Simulation summary

Crystal & Symmetry & Case & Functional & Sb isomer shift relative to InSb [mm/s] & Sb quadrupole interaction eQV_zz [mm/s] & V$_{zz}$ at the Sb nucleus [×10²¹ V/m²] & η$_Q$(Sb) \\
\hline
Ca4RhSb & C2/c & 121Sb Mössbauer spectrum & r2SCAN & 1.07 & -3.42 & 7.81 & 0.01 \\